First-principles data

Crystal & Space group & System & Method & Remark & Result \\
\hline
reaction Rh(C2H4)2(Cp)* → Rh(cyclo[CCHCHCHCH])(C2H4)2* + H* on Rh(111) precovered with 7.6 CO per nm² & - & simulation cell of 1.57 nm² in the surface plane & harmonic transition-state theory on RPBE//rev-vdW-DF2 & may be too fast, as any rise to the separated fragments isn't counted; the reactant is unbound in this method, so this means little & log10 of the rate constant of the forward reaction in s⁻¹ at 200 °C 5.7; log10 of the rate constant of the forward reaction in s⁻¹ at 300 °C 7.0; log10 of the rate constant of the forward reaction in s⁻¹ at 400 °C 8.0 \\
α-quartz GeO2 & P3121 & Al on Ge's site next to F on O's site, charge -1, spin 1/2, about C1 symmetry, nucleus: O with 2 Ge at 1.73 to 1.79 Å, 1.79 Å from the atom with the most spin, the lower in isotropic coupling's size of 2 such & r²SCAN on HSE06 geometries & this charge is never the stable one; in a test radical the isotropic part was over 25% off the all-electron value & isotropic ¹⁷O HFCC -63.1 MHz; A_dip(¹⁷O) (A∥ = A_iso + 2A_dip) -14.9 MHz \\
(0001) face of β-Si3N4 bearing 6.0 OH and 6.0 NH per 100 Å² & - & reaction O-H* + AlMe3 → O-AlMe2* + CH4 (first ligand exchange), periodic cell with a 1.50 nm² cross section & transition-state theory on RPBE//r²SCAN+rVV10 & r2SCAN+rVV10 missed its lab check on barriers & lg(r/s⁻¹) per vacant site for reaction from the gas phase at 200 °C and 1 Torr -4.6; lg(r/s⁻¹) per vacant site for reaction from the gas phase at 300 °C and 1 Torr -3.8; lg(r/s⁻¹) per vacant site for reaction from the gas phase at 400 °C and 1 Torr -3.2 \\
amorphous In-Ga oxide (In:Ga = 1:5) & - & O atom (neighbours Ga at 1.88 Å (which has 5 O), Ga at 1.90 Å (5 O), Ga at 1.97 Å (4 O); 2.43 Å from the defect) at interstitial H (charge -1; as H on metal; nearest metals Ga at 1.6 Å, Ga at 1.7 Å, Ga at 2.7 Å, Ga at 3.1 Å and Ga at 3.1 Å) & r²SCAN ΔSCF & not checked against measurements; a learned potential made the glass; usually not the lowest form at this charge; without the cell's charged background, about 0.2 eV higher per unit of positive charge & O 1s binding energy relative to the average for oxygen in the defect-free film -0.01 eV \\
Ge-Si bond oxidation by H2O2(aq) (SiGe under native oxide, cluster model Ge(OSiH3)2(SiH3)-SiH3) & - & stepwise oxidation mechanism, 3 additional explicit waters, etchant concentration 1 mol/L & B3LYP-D4/C-PCM & this method missed its lab check; ωB97M-V's barriers for Ge and SiGe are far above those from measured etch rates & ΔG at 25 °C from the lower to the upper of the two points defining the ωB97M-V barrier 79.1 kJ mol⁻¹ \\
amorphous Ga-Zn oxide (Ga:Zn = 1:5) & - & Zn atom (bonded to 4 O; 1.98 Å from the defect) at an O vacancy holding one H (charge +1; as H on metal; the missing O was bonded to 1 Ga and 3 Zn; nearest metals Zn at 1.9 Å, Ga at 2.0 Å, Zn at 2.0 Å, Zn at 2.4 Å and Zn at 3.1 Å) & r2SCAN & such values missed their lab check; a learned potential made the glass; the sign means little, as η is near 1 & C_Q(⁶⁷Zn) -19.7 MHz; EFG asymmetry parameter η 0.98 \\
Al(EtCp)Cl adsorbed on Al/Ru-terminated RuAl(110) & - & - & rev-vdW-DF2 & an adsorbate's ring lies on the surface, and has nearly left its metal; some starts fell apart, so it may be short-lived & closest Al(ads)–Ru(surf) contact 2.50 angstrom; minimum Al-Al bond length between adsorbate and surface 2.60 angstrom; closest C(ads)–Ru(surf) contact 2.23 angstrom; closest C(ads)–Al(surf) contact 2.37 angstrom; d_max(C-C) within the adsorbate 1.53 angstrom; Al–C bond length in the adsorbate 2.18 angstrom \\
Pt(CH2CHCH2)2 adsorbed on Si-terminated PtSi(011) (axes b < a < c) with 15.8 Si per nm² adsorbed beforehand & - & simulation cell of 1.58 nm² in the surface plane & rev-vdW-DF2 & the surface itself rearranges; the search may have missed a lower arrangement of the layer & closest Pt(ads)–Si(surf) contact 2.34 angstrom; closest C(ads)–Si(surf) contact 1.94 angstrom; d_max(Pt-C) within the adsorbate 2.42 angstrom; d_max(C-C) within the adsorbate 1.50 angstrom \\
B4 zinc monoxide & - & aluminum–tin defect pair (Al_Zn–Sn_Zn), charge +1, Cs symmetry, local vibrational mode: the 6th highest of 7, in a phonon gap & r2SCAN & the structure may be metastable in r2SCAN & mode kinetic energy fraction on O at 1.76 Å from the defect's Al 0.04; fractional contribution of a nearby zinc atom to the kinetic energy of the mode (3rd highest of 3 such contributions) 0.02; vibration angle of the defect's Al atom with respect to the c-axis 87 ° \\
single Ni adatom at a close-packed step of fcc Co(100) & - & - & transition-state theory on r²SCAN+rVV10 with RPBE's prefactor & this method missed its lab check on barriers & hopping rate per path for step descent at 25 °C 0.32 s⁻¹; hopping rate per path for step descent at 100 °C 130 s⁻¹; hopping rate per path for step descent at 250 °C 120000 s⁻¹; hopping rate per path for step descent at 400 °C 5.5e+06 s⁻¹ \\
the reaction OH* → H* + O* on Al-terminated D023-ZrAl3(110) & - & - & rev-vdW-DF2 & not checked against measurements & ΔE of reaction with adsorbates at infinite separation -0.48 eV \\
AlMe2(OiPr) adsorbed on GaN(0001), with OH on three in four of the top Ga atoms and H2O on the rest & - & coverage 0.95 per nm², reacted: AlC5H14O (with H from the surface, on O) & ωB97M-V//r²SCAN+rVV10 & not checked against measurements; the slab has an unscreened polarization field; counts from the monomer, though the vapour can be largely dimers; the surface is metastable, as it has a lower form; other products may be lower & adsorption energy of the reacted state relative to the gas-phase molecule (negative if exothermic) -2.16 eV \\
gallium zinc oxide (amorphous, 1 Ga per 1 Zn) & - & O atom (neighbours Ga at 1.85 Å (which has 4 O), Ga at 1.89 Å (4 O), Ga at 1.98 Å (3 O); 3.07 Å from the defect) at an O vacancy (charge 0; the missing O was bonded to 1 Ga and 3 Zn; nearest metals Zn at 1.6 Å, Ga at 1.6 Å, Zn at 1.8 Å, Ga at 3.0 Å and Zn at 3.0 Å), smeared by 1 eV, energy axis anchored to the peak position measured for ZnO & r²SCAN with a full core hole & not checked against measurements; a learned potential made the glass & σ_peak (O K-edge absorption, 1st of 2 peaks) 0.96 Mb; O K-edge XAS intensity at the top of peak 2 of 2 (as a cross section) 1.14 Mb \\
WC & P-6m2 & WC-type structure, under a constant hydrostatic pressure of 4 GPa, in shear on (0001) along [1-100], other stresses relaxed, stress and strain counted from the hydrostatic state & RPBE & - & shear stress (true) at 15.6% applied shear strain 34.4 GPa; shear stress (true) at 17.5% applied shear strain 33.5 GPa; shear stress (true) at 21% applied shear strain 30.0 GPa \\
ordered AlSb0.5As0.5 & P-4m2 & oxygen interstitial, ordered alloy, chemical potentials referenced to the elemental phases & rev-vdW-DF2 with HSE06 band edges & a lower state may be missing; not checked against measurements & energy of defect formation with the Fermi level at the gap centre -2.60 eV; most stable charge state with the Fermi level at midgap -1 e \\
intermediate in the aqueous cleavage of the Si-O bond of Si(CH3)(OH)2-OSiH3 (a cluster model of a low-k organosilicate) by H3PO4 & - & 1 further explicit water, etchant at 1 mol/L, associative path; at this point: adduct & ωB97M-V/SMD//B3LYP-D4 & - & bond order (Wiberg) of the Si–O linkage to the departing fragment 0.28; IAO charge on the central Si atom 1.79 e; intrinsic atomic orbital (IAO) charge of the departing oxygen -0.85 e \\
alpha-quartz SiO2(0001) carrying 9.7 geminal silanols per square nanometre & - & band of the O-H stretch of hydrogen-bonded OH bonded to Hf and Si (one mode per cell) at the reacting site after the step O-H* + HfCl4 → O-HfCl3* + HCl, lateral cell size 1.4 nm² & PBEsol & not checked against measurements; the product may have lower forms; rough, from few k-points & per-cell infrared absorption intensity summed over x and y in the surface plane 1800 km/mol \\
V(NH3)(H2O)5²⁺ (aq) & - & spin-3/2 octahedral complex & B3LYP-D4/C-PCM with no outer waters & - & highest normal-mode frequency (harmonic) 3825 cm^-1 \\
metathesis reaction SiBr4 + SiCl4 → SiBr3Cl + SiBrCl3 in the gas phase & - & - & transition-state theory with Eckart tunneling on PW6B95-D3(BJ)//ωB97X-D3(BJ) & not checked against measurements & log₁₀ of the rate coefficient in cm³ molecule⁻¹ s⁻¹ at 100 °C in the high-pressure limit -42.9; log₁₀ of the rate coefficient in cm³ molecule⁻¹ s⁻¹ at 200 °C in the high-pressure limit -37.0; log₁₀ of the rate coefficient in cm³ molecule⁻¹ s⁻¹ at 300 °C in the high-pressure limit -33.0; log₁₀ of the rate coefficient in cm³ molecule⁻¹ s⁻¹ at 400 °C in the high-pressure limit -30.2 \\
a Si dangling bond (backed by two Si and one O) with B in place of the Si near the interface of HfSiO4 on Si(001) & - & 0.7 Å into the Si from interface 1, the upper (001) face of Si against HfSiO4 & TASK & one site in one model; shallow levels aren't counted; a nearby site is lower; a lower state of another sort isn't counted; includes a wider rearrangement of the stack; the carrier is trapped on other atoms nearby & stable charge state at the Si VBM 1 e; equilibrium defect charge for the Fermi level at EC of Si 0.00 e \\
isolated Rh adatom on Os(0001) & - & - & r²SCAN+rVV10 & this method missed its lab check on barriers & lowest-barrier direction's hop activation energy 0.519 eV \\
wurtzite GaN with Zn on 8.33% of the cation sites and Zr on 8.33% of the cation sites & - & (0001) film at 0% biaxial strain, one quasi-random Ga40Zn4Zr4N48 cell, lowest unconstrained path found for polarization reversal in 48 formula units & HSE06 on r²SCAN+rVV10 geometries & - & calculated Eg (at the transition state) 2.8 eV \\
Si vacancy defect near the (001) Si/Si3N4 interface & - & 5.4 Å into the Si from interface 1, Si coordination 4 & HISS & one site in one model; the same calculation in HSE06 missed its lab check & effective correlation energy U_eff at charge state +1 0.10 eV; effective correlation energy U_eff at charge state 0 1.05 eV; effective correlation energy U_eff at charge state -1 0.31 eV \\
hydroxylated alpha-Al2O3 (0001) carrying 15.3 × 10¹⁴ bridging OH/cm² & - & band of the bend of OH bonded to two Al (mixed with the bend of OH bonded to two Al and Hf; the 2nd highest in wavenumber of 3 such; 5 modes per cell) at the reacting site before the step O-H* + (O)2HfCl2* → (O)3HfCl* + HCl (earlier: HfCl4 binds at O-H and loses Cl as HCl, then the grafted group loses Cl as HCl to another O-H), lateral cell size 1.4 nm² & rev-vdW-DF2 & such values missed their lab check in r2SCAN+rVV10 & harmonic freq. (intensity-weighted avg.) 889 cm^-1 \\
amorphous indium gallium zinc oxide with an atomic ratio of In:Ga:Zn = 5:1:3 & - & O atom (bonded to 3 In and 1 Ga at 2.14 to 2.22 Å), quenched structure 6, no defects & HSE06 on r²SCAN geometries & such values missed their lab check; a learned potential made the glass; the sign means little, as η is near 1 & ¹⁷O quadrupolar coupling constant C_Q 1.82 MHz \\
wurtzite cadmium(II) selenide & P63mc & potassium interstitial & HSE06 + a hydrogenic model with r²SCAN's band mass & a lower state may be missing; spin-orbit coupling matters here, and is left out; this method missed its lab check & ε(+1/0) − Ev 1.57 eV; donor ionization energy (+1/0) 0.02 eV \\
bare TiN (100) substrate & - & surface Ti atom (bonded to 5 N, and to C of the adsorbate; 0.1 Å below the adsorbate-free surface's top heavy atom) beside the adsorbed product of the step CCTBA → CO* + C11H10Co2O5* (CCTBA dissociates at its Co-C bond), θ = 0.86 nm⁻² & PBEsol ΔSCF on r²SCAN+rVV10 geometries & its lab check passed, but had no case like this; the product may have lower forms & binding energy offset of the titanium 2p3/2 photoemission peak from the substrate's own peak -0.10 eV \\
Ge dangling bond backed by Ge_2O, with added OH, in the interface region of Al2O3 on a Ge(001) substrate & - & 0.2 Å from the bottom Al2O3/Ge(001) interface (interface 2), on the Ge side & HSE06 & one site in one model; the site was built around H, so may be tight; a lower structure may be missing; the passivant also bonds to other atoms; not checked against measurements & binding energy with respect to a gas-phase OH radical, positive when bound, with charge q = 0 before and after 3.33 eV; energy released on binding a free OH radical, EF at the VBM of Ge 2.98 eV; E_bind (gas-phase OH radical reference, >0 = bound), EF at midgap of Ge 3.15 eV; passivation energy relative to a free OH radical (positive for binding), EF at the conduction-band edge of Ge 2.82 eV \\
diamond-cubic germanium & - & sodium on a lattice site, q = -3, off-site relaxation to a geometry resembling Na_i + neighboring vacancy, w/o free-carrier scattering & r²SCAN + T-matrix and Boltzmann transport & this method missed its lab check on dopants that give free carriers; rough, as an atom is too loosely held to be harmonic & n_defect for a 10% reduction in κL at 300 K 3.7e+18 per cm³; n_defect for a 50% reduction in κL at 300 K 5.7e+19 per cm³ \\
zinc blende Al0.75Sc0.25N co-doped with 4.17% Mg and 4.17% Zr on the cation sites & - & zero pressure, one Al32Sc12Zr2Mg2N48 SQS & r²SCAN+rVV10 & not checked against measurements & cell parameter a 4.529 angstrom \\
indium gallium oxide (amorphous, 2 In per 1 Ga) & - & O atom (bonded to 1 In and 2 Ga at 1.83 to 2.12 Å), quenched structure 3, no defects & HSE06 on r²SCAN geometries & such values missed their lab check; a learned potential made the glass & ¹⁷O quadrupolar coupling constant C_Q 4.99 MHz \\
gaseous FeI2(CO)4 & - & name: tetracarbonyldiiodoiron & binary-encounter-Bethe (BEB) theory on Hartree-Fock orbitals with an ωB97M-V threshold & not checked against measurements & Maxwellian-averaged ionization rate coefficient at an electron temperature of 2 eV 1e-15 m³/s; Maxwellian-averaged ionization rate coefficient at an electron temperature of 3 eV 7e-15 m³/s \\